DFT results

r2SCAN+D3(BJ) run on Hg2At3Br in Cm finished: mean distance from At to its nearest neighbour = 2.745 Å, mean distance from Br to its nearest neighbour = 2.520 Å